| Compound | Space group | Method | Remark | Result |
|---|---|---|---|---|
| trigonal CdTiTeO6 | P312 | HSE06 hybrid DFT | - | computed min. direct gap 4.157 eV |
| cubic Nb3Ni | Pm-3n | HSE06 hybrid DFT | - | ΔE_f -0.03 eV atom⁻¹ |
| hexagonal Ba2NiZnAs2 | P-6m2 | r2SCAN meta-GGA | - | near-Fermi-level density of states (DOS, window half-width ≈ 0.2 eV) 0.549 states/eV per atom; isotropically averaged Drude plasma energy 2.713 eV; ω_p (basal plane) 3.135 eV; bulk resistivity × MFP, directional mean 24.43 10⁻¹⁶ Ω m²; basal-plane resistivity scaling figure of merit (ρ_0λ) 19.54 10⁻¹⁶ Ω m² |
| orthorhombic FrCuS | Cmcm | r2SCAN meta-GGA | without LO-TO splitting | top zone-centre optical mode 421 1/cm |